Computed values

USiSe in I4/mmm, No. 139 by r2SCAN => imaginary part of the interband dielectric function at 3 eV 12, imaginary part of the interband dielectric function at 5 eV 11